{"compound": "InGaZnO₄ (amorphous, quench rate = 3 K/ps)", "system": "In atom (bonded to 5 O and 1 H; to 6 O without the defect; 1.92 Å from the defect) at an O vacancy holding one H (charge +1; as H on metal; the missing O was bonded to 3 In and 1 Zn; nearest metals Zn at 2.0 Å, In at 2.0 Å, In at 2.7 Å, In at 3.1 Å and Ga at 3.3 Å)", "method": "r2SCAN meta-GGA", "remark": "not checked against measurements; a learned potential made the glass; without the cell's charged background, about 0.2 eV higher per unit of positive charge; with the core hole its sign may differ", "In 1s XPS binding energy shift (initial-state approximation) referenced to the mean of all In sites in the defect-free film [eV]": 0.39, "initial-state ΔBE(In 1s) vs. the same atom without the defect [eV]": 0.35}
{"compound": "α-quartz silica", "system": "Oᵢ–Ge_Si center, charge +1, spin 1/2, about C1 symmetry, nucleus: Si with 4 O at 1.61 to 1.64 Å, 3.22 Å from the atom with the most spin", "method": "PBEsol on HSE06 geometries", "spin-up minus spin-down electron count in the atom's Voronoi cell [electrons]": 0.000}